Computed values

tungsten monocarbide (space group #187), Cu impurity, element-rich limits at μ_i = μ_i(pure element) or where a vacancy formation energy reaches zero, other compounds neglected by r2SCAN (remark: this method missed its lab check) → equilibrium activation energy of diffusion by W vacancies, from its most stable site (W-rich) 9.11 eV, equilibrium activation energy of diffusion by C vacancies, from its most stable site (W-rich) 6.17 eV, equilibrium activation energy of diffusion by W vacancies, from its most stable site (C-rich) 8.65 eV, equilibrium activation energy of diffusion by C vacancies, from its most stable site (C-rich) 7.56 eV
tungsten semicarbide (space group #162), Ag impurity, element-rich limits at μ_i = μ_i(pure element) or where a vacancy formation energy reaches zero, other compounds neglected by r2SCAN (remark: this method missed its lab check) → equilibrium activation energy of diffusion by W vacancies, from its most stable site (W-rich) 4.29 eV, equilibrium activation energy of diffusion by W vacancies, from its most stable site (C-rich) 4.25 eV
tungsten silicide (space group #139), Ru impurity, element-rich limits at μ_i = μ_i(pure element) or where a vacancy formation energy reaches zero, other compounds neglected by r2SCAN (remark: this method missed its lab check; may not be converged with the cell's size; this route is in doubt) → equilibrium activation energy of diffusion by W vacancies, from its most stable site (W-rich) 10.02 eV, equilibrium activation energy of diffusion by W vacancies, from its most stable site (Si-rich) 9.08 eV